At the rev-vdW-DF2 level, MoOI4(ads) on Mo5Si3(110) with Si termination (remark: some starts fell apart, so it may be short-lived) shows a shortest Mo–Si bond length between adsorbate and surface of 2.52 angstrom, a shortest Mo(adsorbate)–Mo(surface) bond length of 3.17 angstrom, a shortest I–Mo bond length between adsorbate and surface of 2.76 angstrom, a shortest I–Si bond length between adsorbate and surface of 2.73 angstrom, a shortest O–Si bond length between adsorbate and surface of 1.65 angstrom and a longest molybdenum-iodine bond length in the adsorbate of 2.97 angstrom.

According to DFT (r2SCAN), an In atom (bonded to 5 O; to 6 O without the defect; 2.51 Å from the defect) at an O vacancy holding one H (charge +1; as H on metal; the missing O was bonded to 1 In, 1 Ga and 2 Zn; nearest metals Zn at 1.8 Å, Zn at 2.1 Å, In at 2.5 Å, Ga at 2.9 Å and Zn at 3.4 Å) in amorphous 4:2:3 indium-gallium-zinc oxide (remark: not checked against measurements; a learned potential made the glass; without the cell's charged background, about 0.2 eV higher per unit of positive charge; with the core hole its sign may differ) has an initial-state In 1s core-level binding energy shift relative to the In average in the defect-free film of 0.15 eV and an initial-state contribution to the In 1s binding energy shift, referenced to the same atom with no defect present of 0.22 eV.

According to PBEsol on r2SCAN geometries, the mean line of the regular W atoms inside the electrode in a stack of amorphous HfO2 between W(110) electrodes (remark: one small model of the interface; the stack has a lower, rebuilt form) has a SD of the initial-state W 4f CLS over atomic sites of 0.01 eV.

At the DFT (r2SCAN) level, an In atom (with a share of the trapped electrons; neighbours O at 2.12, 2.14, 2.39 and 2.43 Å; nearest metal Ga at 2.64 Å; 1.92 Å from the defect) at an O vacancy (charge 0; the missing O was bonded to 1 In, 1 Ga and 2 Zn; nearest metals Ga at 1.5 Å, In at 1.9 Å, Zn at 2.4 Å, Zn at 2.5 Å and Zn at 3.6 Å) in InGaZnO4 in a low-density amorphous state at 5.24 g/cm³ (remark: not checked against measurements; a learned potential made the glass; with the core hole its sign may differ) shows an initial-state In 1s core-level binding energy shift relative to the In average in the defect-free film of 0.49 eV and an initial-state contribution to the In 1s binding energy shift, referenced to the same atom with no defect present of 0.18 eV.

At the LAK on r2SCAN geometries level, an O atom (bonded to 2 In and 2 Ga; 3.60 Å from the defect) at an O vacancy (charge +2; the missing O was bonded to 1 In and 2 Ga; nearest metals Ga at 1.8 Å, In at 2.3 Å, Ga at 2.7 Å, Ga at 2.8 Å and In at 3.2 Å) in amorphous In-Ga oxide (In:Ga = 1:1) (remark: such values missed their lab check; a learned potential made the glass; includes a lasting rearrangement of the glass) shows a ¹⁷O QCC (C_Q) of 2.36 MHz.

At the DFT-LDA level, LaLuO3 perovskite (single-domain Pnma phase at 0 K, lattice fixed at its stress-free parameters, a ≤ b ≤ c in pseudocubic notation) shows a static dielectric constant ε_0 in the a direction of 33.7, a static dielectric tensor component ε_bb of 26.9 and a total (ionic + electronic) dielectric constant in the c direction of 26.9.

According to PBEsol ΔSCF on r2SCAN+rVV10 geometries, an O atom (in C4H10AlO4; bonded to 2 O) of the adsorbed product of the step O-AlMe(OiPr)* + O3 → O-Al(OiPr)(OOOMe)* (earlier: AlMe2(OiPr) monomer binds at O-H and loses Me as CH4) on low-cristobalite SiO2 (101) facet terminated by single silanols at 4.9/nm² (surface coverage 0.61 nm⁻²) (remark: its lab check passed, but had no case like this; the product may have lower forms; less sure, as electrons probably drifted into a level that the hole pulls down) has an O 1s core-level binding energy (CLBE, from the surface's pre-adsorption vacuum level, aligned to one measured peak) of 540.72 eV and a XPS chemical shift of O 1s from the substrate component of 2.78 eV.

According to LAK on r2SCAN geometries, an O atom (bonded to 1 In, 1 Ga and 1 Zn at 1.82 to 2.05 Å) in amorphous 1:3:2 indium-gallium-zinc oxide (non-defective cell, melt-quench realization 3) (remark: such values missed their lab check; a learned potential made the glass) has a ¹⁷O QCC (C_Q) of 4.22 MHz.

According to PBE0-D3(BJ)//ωB97X-D3(BJ), the exchange reaction MoOF4(g) + SiH2Cl2(g) → MoH(O)F3(g) + SiHCl2F(g) (remark: not checked against measurements) has an enthalpy change from reactants to products at 298 K of -27.6 kJ mol⁻¹.

According to rev-vdW-DF2//r2SCAN+rVV10, an inhibitor layer of pyridine (bound by pyridine → C5H4N* + ½ H2) on TiN(100) (clean surface) (1.78 nm² periodic slab model) (remark: r2SCAN+rVV10 missed its lab check on layers' densities and losses; its electronic state is in doubt) has a reaction energy per added molecule from 3.4 to 3.9 per nm² of -0.70 eV, a reaction energy per added molecule from 3.9 to 4.5 per nm² of -0.32 eV and a reaction energy per added molecule from 4.5 to 5 per nm² of -0.02 eV.

According to r2SCAN+rVV10, CF4 adsorbed on OH-terminated 4H-SiC(0001), with one OH on each top Si atom (coverage 1.02 × 10¹⁴ cm⁻², molecular state) (remark: an idealized termination) has a shortest adsorbate-surface F(ads)···H(surf) contact (non-bonded) of 2.32 angstrom and a largest C-F bond length change, adsorbed minus free molecule of 0.001 angstrom.

At the HSE06-D3(BJ)//r2SCAN+rVV10 level, the reaction SiH3CH3(g) → SiH2CH3* + H* (dissociative adsorption; SiH2CH3 goes to the Sn atom and H to the Ge atom) at neighbouring atoms of two dimers in one row (bare Ge and bare Sn) on clean Ge(001)-2×1 (2.56 nm² cell) (remark: r2SCAN+rVV10 missed its lab check on barriers) shows an activation barrier from the adsorbed state of 0.93 eV, an apparent activation energy (TS relative to the separated reactants) of 0.30 eV, a reverse activation barrier E_a(rev) of 1.41 eV and an overall activation energy, largest rise from any state to a later one of 0.93 eV.

At the ωB97X-D3(BJ) level, gaseous La(iPr-fmd) (name: (N,N'-diisopropylformamidinato)lanthanum) (remark: a ground state's spin is unsure) shows a zero-point energy correction of 5.897 eV.

At the r2SCAN+rVV10 on r2SCAN geometries level, an extra Ca atom in amorphous SiO2 (charge +1, Fermi level at mid-gap, mean over cells' lowest sites) (remark: not checked against measurements; a learned potential made the glass) shows a solution energy relative to bulk Ca of -1.21 eV and a solution energy relative to a free Ca atom of -3.45 eV.

At the a collision-limit estimate on PBE0-D3(BJ) level, the gas-phase reaction Hf(MeCp)2Me(OMe) → Hf(MeCp)2Me + OMe (remark: not checked against measurements) shows a log10 of the upper limit to the high-pressure-limit rate constant (s⁻¹) at 200 °C of -27.1, a log10 of the upper limit to the high-pressure-limit rate constant (s⁻¹) at 300 °C of -19.0 and a log10 of the upper limit to the high-pressure-limit rate constant (s⁻¹) at 400 °C of -13.3.

At the r2SCAN on HSE06 geometries level, an Au_i center in silicon (charge 0, spin 1/2, about Td symmetry, nucleus: Au with 10 Si at 2.49 to 2.79 Å, part of the defect and with the most spin) (remark: this charge is never the stable one; probably depends on the cell's size) shows a ∫(ρ↑ − ρ↓) dV over the atom's Voronoi cell of 0.119 electrons.

At the r2SCAN-D4//ωB97X-D3(BJ) level, the gas-phase protolysis Ga(CH3)3 + CH3OH → Ga(CH3O)(CH3)2 + CH4 shows an enthalpy change from reactants to products at 298 K of -95.3 kJ mol⁻¹.

At the HSE06 on r2SCAN geometries level, an H that isn't a hydroxyl's at an O vacancy holding one H (charge 0; with one electron trapped on metals) in amorphous 2:3:1 indium-gallium-zinc oxide (remark: not checked against measurements; a learned potential made the glass; such forms are almost never the stable ones; some sites may ionize in a larger cell) shows a ⟨a_iso(¹H)⟩ over 8 sites of 83 MHz, a ¹H isotropic hyperfine coupling a_iso (lowest of 8 sites) of 4 MHz, a maximum isotropic ¹H hyperfine coupling constant over 8 sites of 281 MHz and a variability (1 SD) of the Fermi contact term of the ¹H hyperfine interaction across 8 sites of 101 MHz.

According to r2SCAN+rVV10, a Ge monomer on Mo(110) (remark: this method missed its lab check on barriers) has a surface migration energy by the hopping mechanism, easiest direction of 0.664 eV.

At the harmonic transition-state theory on RPBE//rev-vdW-DF2 level, the Langmuir–Hinshelwood step NH3* + Cl* → NH2* + HCl* on the Al-terminated (110) face of γ-TiAl (remark: a lower minimum lies just before the saddle) shows a lg(k_f/s⁻¹) at 200 °C, site-normalised, unit coverages of -1.8, a lg(k_f/s⁻¹) at 300 °C, site-normalised, unit coverages of 0.6 and a lg(k_f/s⁻¹) at 400 °C, site-normalised, unit coverages of 2.3.

At the LAK on r2SCAN geometries level, an O atom (bonded to 2 In, 1 Ga and 1 Zn; 3.39 Å from the defect) at interstitial H (charge -1; as H on metal; nearest metals Zn at 1.6 Å, In at 1.8 Å, In at 3.2 Å, In at 3.4 Å and Ga at 3.5 Å) in amorphous In-Ga-Zn oxide (In:Ga:Zn = 2:1:1) (remark: such values missed their lab check; a learned potential made the glass; usually not the lowest form at this charge; includes a lasting rearrangement of the glass) shows a ¹⁷O QCC (C_Q) of -2.41 MHz.

According to rev-vdW-DF2//r2SCAN+rVV10, CHF3 adsorbed on hydroxylated wurtzite ZnO(10-10), with 3.0 terminal OH, 3.0 bridging OH and 3.0 H2O per nm² (coverage 0.75 × 10¹⁴ cm⁻², molecular state) (remark: not checked against measurements) has an E_ad (negative values indicate attraction to the surface) of -0.25 eV.

According to PBEsol on rescaled r2SCAN geometries, interstitial F in TiSi (Pnma) (most stable site, F next to 4 Ti and 4 Si, F taken from F2 gas) (remark: not checked against measurements) has a solution energy E_sol excluding zero-point energy of -0.42 eV and a solution energy including r2SCAN zero-point energy of -0.39 eV.

At the DFT (PBEsol) level, HfO2:Lu,Nb (6.25 and 6.25 cat%, respectively) in the monoclinic P21/c phase (fully relaxed Hf28Lu2Nb2O64 supercell, one special quasi-random structure) (remark: not checked against measurements) shows a shortest pseudocubic lattice parameter of 5.100 angstrom, a middle pseudocubic lattice parameter of 5.179 angstrom and a maximum pseudocubic lattice parameter of 5.274 angstrom.

At the transition-state theory on r2SCAN+rVV10 level, the reaction [C6H6N]* + Hf(NMe2)4 → NMe2* + [C6H6N]Hf(NMe2)3 (Hf(NMe2)4 = tetrakis(dimethylamido)hafnium) at a full inhibitor layer of aniline (bound by aniline + OH* → C6H6N* + H2O; 2.7 per nm²) on OH-terminated a-MoO3 (4.1 OH/nm²) as a model for molybdenum native oxide (1.46 nm² periodic slab, gas held at 10 Pa) (remark: not checked against measurements; a structure isn't fully relaxed; an inhibitor lifts off the surface, over an unknown barrier; from a constrained structure, not a true saddle; its electronic state is in doubt; one patch of a glass that a learned potential made; with estimated vibrations) shows a log10(A / s⁻¹) for the reaction from the adsorbed state at 250 °C of 13.6 and a log10 of the first-order rate constant for reaction of the adsorbed species, in s⁻¹, at 250 °C of 5.4.

According to r2SCAN+rVV10, a surface Si atom (bonded to 4 Ni and Si, and to C of the adsorbate; 0.1 Å below the adsorbate-free surface's top heavy atom) beside intact adsorbed W(CO)6 on pristine (010) facet of Pnma NiSi (smallest lattice constant b) (surface coverage 0.89 nm⁻²) (remark: the thin slab distorts; the surface is metastable, as it has a lower form; a bond of the surface opens) has a d_min(Si–Ni) of 2.28 angstrom, a Si-Ni bond length (max) of 2.38 angstrom, a Si–Si bond length of 2.51 angstrom and a Si(surface)-C(adsorbate) bond distance of 1.85 angstrom.

According to DFT-LDA, BeO in the rock-salt structure (stress-free, space group Fm-3m, pseudocubic axes a ≤ b ≤ c) (remark: the same calculation in PBEsol on the r2SCAN+rVV10 structure missed its lab check; the rock-salt cell is probably only metastable) has a high-frequency dielectric constant along a of 3.66, an electronic dielectric constant ε_∞ along b of 3.66 and a clamped-ion dielectric constant in the c direction of 3.66.

According to ωB97M-V//ωB97X-D3(BJ), the gas-phase dissociation AcOtBu⁻ (in loosely held pieces) → CH3C(O)OC(CH3)2⁻ + CH3 (parent molecule: tert-butyl acetate) (remark: not checked against measurements; the ion is at best metastable) has a dissociation energy D_0 of 2.99 eV.

According to RPBE//rev-vdW-DF2, BH2(ads) → BH(ads) + H(ads) on the Ru(0001) surface (remark: not checked against measurements) has a reaction energy at infinite separation of the adsorbed species of -0.07 eV.

According to transition-state theory on rev-vdW-DF2//r2SCAN+rVV10, the reaction SiMe3(NMe2) → C5H14NSi* + H* (by C-H scission; SiMe3(NMe2) = (dimethylamino)trimethylsilane) on bare TiC(100) (1.21 nm² cell, gas at 10 Pa) (remark: this method missed its lab check on sticking probabilities; with estimated vibrations) has a log10 of the first-order rate constant for reaction of the adsorbed species, in s⁻¹, at 250 °C of 1.1.

At the optB88-vdW//rev-vdW-DF2 level, the reaction CH3C(CH2)(CH3)N* → CH3C(CH2)CH3* + N* on Mo/Si-terminated tetragonal MoSi2(110) (remark: not checked against measurements) shows a reaction energy at infinite separation of the adsorbed species of -0.31 eV.

According to HSE06 on r2SCAN geometries, an In atom (neighbours O at 2.08, 2.09, 2.18, 2.27, 2.27 and 2.27 Å; H at 2.35 Å; nearest metal In at 3.16 Å; 2.35 Å from the defect) at interstitial H (charge 0; as H on metal; nearest metals In at 2.3 Å, Ga at 2.3 Å, In at 2.4 Å, Ga at 2.4 Å and Ga at 2.9 Å) in amorphous 2:2:1 indium-gallium-zinc oxide (remark: a learned potential made the glass; this form is never the stable one in HSE06) has a l = 0 component of the spin population in the atom's PAW augmentation sphere of -0.005 electrons, a p-electron spin moment of the atom within its PAW sphere of -0.004 electrons and a spin-up minus spin-down d occupation in the atom's PAW sphere of 0.003 electrons.